crystal	system	method	remark	result
a-SiO₂ with Si-CH₃ species at an areal density of 4.1 nm⁻²	etch step (*O)2Si(CH3)2 + HF(g) + H2O(g) → (*O)SiF(CH3)2 + *OH + H2O(g) (HF breaking the Si-O back bond, with H2O as the proton's relay), at the Si that starts bonded to O at 1.64, O at 1.65, C at 1.84 and C at 1.85 Å, whose 1.65 Å bond breaks, 1.45 nm² cell	HSE06-D3(BJ)//r²SCAN+rVV10	may include the release of crowding strain; one patch of a glass that a learned potential made; one site of one small amorphous model	calculated thin-slab E_gap incl. surface states after reaction and desorption of any volatile product 6.92 eV; vacuum-aligned highest occupied level of the product slab, free of gaseous products -8.02 eV; lowest unoccupied energy level of the slab relative to vacuum after the reaction step and removal of any gaseous product -1.10 eV
(2×1)-reconstructed Si(100) surface with each dimer atom capped by a single F	etch step (*Si)2(*SiF)CF → the surface without it + CF2(g) (CF2 leaving, with its neighbour's F; C in place of the reacting Si atom), 1.18 nm² cell	HSE06-D3(BJ)//r²SCAN+rVV10	its k-points omit Γ, so the gap may be too wide	calculated thin-slab energy gap before the reaction step, taking surface states into account 1.84 eV; position of the slab's highest filled level prior to reaction, with the vacuum level set to zero -7.14 eV; lowest unoccupied level of the slab relative to the vacuum level before reaction -5.30 eV
amorphous Ta2O5 with 4.7 OH per nm²	etch step *Ta + *OH + HF(g) → *Ta-F + H2O(g) (HF turning OH into H2O), at a site with one Ta that starts bonded to O at 1.88, O at 1.93, O at 1.98, O at 2.01, O at 2.02 and O at 2.14 Å, 1.27 nm² cell	HSE06-D3(BJ)//r²SCAN+rVV10	one patch of a glass that a learned potential made; the surface is metastable, as it has a lower form	calculated thin-slab energy gap before the reaction step, taking surface states into account 4.80 eV; position of the slab's highest filled level prior to reaction, with the vacuum level set to zero -7.42 eV; lowest unoccupied level of the slab relative to the vacuum level before reaction -2.62 eV; calculated thin-slab E_gap incl. surface states after reaction and desorption of any volatile product 4.76 eV; vacuum-aligned highest occupied level of the product slab, free of gaseous products -7.75 eV; lowest unoccupied energy level of the slab relative to vacuum after the reaction step and removal of any gaseous product -2.99 eV
4H-SiC(0001), with one OH on each top Si atom	etch step (*C)3Si(OH) + HCl(g) → (*C)3SiCl + H2O(g) (HCl replacing OH), 0.98 nm² cell	HSE06-D3(BJ)//r²SCAN+rVV10	on the hexagonally stacked one of this polytype's two terraces; the saddle may be that of another motion	calculated energy gap E_g of the thin slab with its surface states at the transition state 3.00 eV
β-Si₃N₄(0001) with respective NH₂ and NH surface densities of 6.0 and 6.0 nm⁻²	reaction N-SiH2I* + NH2 → N-SiHI* + NH3 (hydrogen abstraction by a radical; following N-H* + SiH2I2 → N-SiH2I* + HI; the grafted Si is bonded to one NH of the surface), 1.50 nm² cell	HSE06-D3(BJ)//r²SCAN+rVV10	-	calculated E_LUMO − E_HOMO of the thin slab before the step (surface states counted) 4.44 eV; ε_HOMO of the starting slab relative to the vacuum level -5.41 eV; slab LUMO energy relative to vacuum before the reaction step -0.97 eV; calculated band gap E_g of the thin slab with surface states at the transition-state geometry 2.03 eV; calculated energy gap of the reacted thin slab including surface states once any gaseous product has left 2.54 eV; vacuum-aligned highest occupied eigenvalue of the slab in the final state without any gas-phase product -5.45 eV
surface-fluorinated bixbyite-type In₂O₃(111) with 3.4 F atoms/nm² in bridging positions	etch step *InF2 + HCl(g) → *InF2-Cl + H (on 1 O) (HCl splitting its H-Cl bond), 1.78 nm² cell	r²SCAN+rVV10	-	calculated thin-slab energy gap before the reaction step, taking surface states into account 1.73 eV; calculated thin-slab band gap including surface states with the products adsorbed 1.76 eV
(001)-oriented GaP (2×2 surface, H-covered)	reaction GaCH3(g) → GaCH3* (adsorption of a growth species), one H on each dimer, 1.18 nm² cell	HSE06-D3(BJ)//r²SCAN+rVV10	its k-points omit Γ, so the gap may be too wide	calculated gap of the thin slab with its surface states (before adsorption) 2.46 eV; highest occupied level of the slab (before adsorption, relative to vacuum) -5.35 eV; lowest unoccupied level of the slab (before adsorption, relative to vacuum) -2.90 eV; calculated gap of the thin slab with its surface states (with the molecule adsorbed) 2.05 eV; highest occupied level of the slab (with the molecule adsorbed, relative to vacuum) -5.04 eV; lowest unoccupied level of the slab (with the molecule adsorbed, relative to vacuum) -2.99 eV
(2×1)-reconstructed Ge(100) surface with each dimer atom capped by a single Br	etch step (*Ge)2GeBr2 → the surface without it + GeBr2(g) (GeBr2 leaving; once the site has reacted with 1 Br2), 1.28 nm² cell	r²SCAN+rVV10	includes the strain of a crowded layer; its k-points omit Γ, so the gap may be too wide	calculated thin-slab energy gap before the reaction step, taking surface states into account 1.07 eV; calculated thin-slab E_gap incl. surface states after reaction and desorption of any volatile product 0.41 eV
otherwise H-terminated Si(001)-(2×1)	reaction SnH3* + H* → SnH2* + H2(g) (elimination from an adsorbed fragment; the group's H leaves with the other site's H) at the two atoms of one dimer (Ge-SnH3 and Ge-H), 2.36 nm² cell	HSE06-D3(BJ)//r²SCAN+rVV10	its k-points omit Γ, so the gap may be too wide; the path's product lies well above the lowest	calculated energy gap of the reacted thin slab including surface states once any gaseous product has left 1.08 eV; vacuum-aligned highest occupied eigenvalue of the slab in the final state without any gas-phase product -5.18 eV; slab LUMO energy relative to vacuum after the reaction step (any gaseous product removed) -4.09 eV
bare α-Al2O3(0001)	reaction AlMe3 → AlMe2* + Me* (dissociative adsorption), 1.37 nm² cell	HSE06-D3(BJ)//r²SCAN+rVV10	-	calculated E_LUMO − E_HOMO of the thin slab before the step (surface states counted) 6.16 eV; ε_HOMO of the starting slab relative to the vacuum level -7.44 eV; slab LUMO energy relative to vacuum before the reaction step -1.28 eV
adsorbate-free GaN(112̄0)	reaction AlCl3(g) → AlCl2* + Cl* (dissociative adsorption; AlCl2 goes to the N atom and Cl to the Ga atom) at two bonded surface atoms (bare Ga and bare N), 1.14 nm² cell	HSE06-D3(BJ)//r²SCAN+rVV10	its k-points omit Γ, so the gap may be too wide	calculated E_LUMO − E_HOMO of the thin slab before the step (surface states counted) 3.94 eV; ε_HOMO of the starting slab relative to the vacuum level -6.65 eV; slab LUMO energy relative to vacuum before the reaction step -2.70 eV; calculated band gap E_g of the thin slab with surface states at the transition-state geometry 3.59 eV; calculated band gap of the thin slab with adsorbed products (surface states included) 3.52 eV